Computed values

According to PBE, AlIn2GaO6 [R3, #146] (remark: doubtful) has a directional harmonic mean hole mass ⟨1/mh*⟩⁻¹ of 2.015 m0.
According to optB88-vdW, tritellurium dichloride [P21/c, #14] (remark: doubtful) has a directional harmonic mean hole mass ⟨1/mh*⟩⁻¹ of 1.933 m0.
According to PBE, KLaSn2O6 [Amm2, #38] ((010) biaxial strain, ε∥ = +2%, ε⊥ = 0) has a directional harmonic mean hole mass ⟨1/mh*⟩⁻¹ of 1.732 m0 and a mean in-plane stress (negative in compression) of 5.401 GPa.
According to rev-vdW-DF2, SnGeO3 [C2/m, #12] (+1.5% (001) biaxial strain) has a directional harmonic mean hole mass ⟨1/mh*⟩⁻¹ of 0.536 m0, an E_strained − E_unstrained of 2.732 meV per atom and a mean in-plane stress (negative in compression) of 2.318 GPa.
According to PBEsol, InGa2Al3P6 [Cm, #8] (lattice fixed to that of InGa2Al3As6) has a directional harmonic mean hole mass ⟨1/mh*⟩⁻¹ of 0.217 m0.
At the PBE level, baddeleyite (zirconium(IV) oxide) ((001) biaxial strain, ε∥ = +3%, ε⊥ = 0) (remark: doubtful) shows a directional harmonic mean hole mass ⟨1/mh*⟩⁻¹ of 2.574 m0.
At the LDA level, CSnO4 [P21, #4] (remark: doubtful) shows a directional harmonic mean hole mass ⟨1/mh*⟩⁻¹ of 4.118 m0.
At the LDA level, BaSrHfZrO6 [P2/m] (at 2 GPa) shows a directional harmonic mean hole mass ⟨1/mh*⟩⁻¹ of 1.213 m0.
According to LDA, aurous bromide [P42/ncm, #138] has a directional harmonic mean hole mass ⟨1/mh*⟩⁻¹ of 0.654 m0.
According to LDA, Ga5P2As3 [I-4m2] has a directional harmonic mean hole mass ⟨1/mh*⟩⁻¹ of 0.134 m0.
According to revPBE+D3, RbKBrI [P4/mmm, #123] ((001) biaxial strain, ε∥ = +3.6%, ε⊥ = 0) has a directional harmonic mean hole mass ⟨1/mh*⟩⁻¹ of 1.685 m0, an E_strained − E_unstrained of 9.271 meV per atom and a mean in-plane stress (negative in compression) of 0.875 GPa.
At the PBE+U level, TaVSe5 [Pm, #6] (remark: doubtful) shows a directional harmonic mean hole mass ⟨1/mh*⟩⁻¹ of 2.110 m0.
According to PBE, Ge3Si3N8 [Pm, #6] (uniaxial strain ε = -1.5% along [100]) (remark: doubtful) has a directional harmonic mean hole mass ⟨1/mh*⟩⁻¹ of 1.248 m0.
At the mBJ level, hafnium germanate [P-4m2, #115] (remark: doubtful) shows a directional harmonic mean hole mass ⟨1/mh*⟩⁻¹ of 1.855 m0.
At the PBEsol level, FeS2 [Pnnm] (on the lattice of FeSe2) (remark: doubtful) shows a directional harmonic mean hole mass ⟨1/mh*⟩⁻¹ of 1.732 m0.
At the AM05 level, dithallium carbonate [C2/m, #12] (remark: doubtful) shows a directional harmonic mean hole mass ⟨1/mh*⟩⁻¹ of 2.447 m0.
According to revTPSS, Li2TaNbO6 [R-3] (remark: doubtful) has a directional harmonic mean hole mass ⟨1/mh*⟩⁻¹ of 0.796 m0.
At the PBE level, AgMgAsS3 [Cc, #9] (remark: doubtful) shows a directional harmonic mean hole mass ⟨1/mh*⟩⁻¹ of 1.363 m0.
At the AM05 level, TiSiC2 [P3m1, #156] shows a directional harmonic mean hole mass ⟨1/mh*⟩⁻¹ of 1.223 m0.
At the LDA level, SnSSe [Cc, #9] (uniaxial strain ε = -1.6% along [010]) (remark: doubtful) shows a directional harmonic mean hole mass ⟨1/mh*⟩⁻¹ of 0.482 m0.
At the PBE+D3(BJ) level, boron orthophosphate [I222, #23] (uniaxial strain ε = +3% along [100]) shows a directional harmonic mean hole mass ⟨1/mh*⟩⁻¹ of 3.323 m0, an E_strained − E_unstrained of 12.62 meV per atom and an applied uniaxial stress (σ > 0 for tension) of 12.68 GPa.
According to WC, SnO2 [P42/nmc] (remark: doubtful) has a directional harmonic mean hole mass ⟨1/mh*⟩⁻¹ of 1.073 m0.
At the r2SCAN+rVV10 level, Mo4S3Te5 [Cm] (remark: doubtful: the gap is so narrow that the bands may be inverted) shows a directional harmonic mean hole mass ⟨1/mh*⟩⁻¹ of 1.034 m0.
At the PBE level, MgGeO2 [P4/nmm] (remark: doubtful) shows a directional harmonic mean hole mass ⟨1/mh*⟩⁻¹ of 1.346 m0.